Calculated properties

[perturbation theory (r2SCAN)] ordered Hg₀.₅Cd₀.₅Te (I4̄2d), temperature: 600, bands: hse06, carriers: holes, doping: 19: high-frequency dielectric constant used as input to AMSET = 10.8
[GGA-PBEsol] SScSi (P3m1), wavelength: 633, thickness: 10: color coordinate difference a* − b* = 11
[r2SCAN+rVV10] Sb₂Te₃ (Pnma), (0 0 1)-oriented surface: surface energy σ = 0.18 J/m^2
[HSE06+D3] GeHfTe₄ (Cmc2₁), temperature: 300: lattice thermal cond. κ_latt ∥ c (T = 300 K, HSE06, Boltzmann eq.) = 3.06 W/mK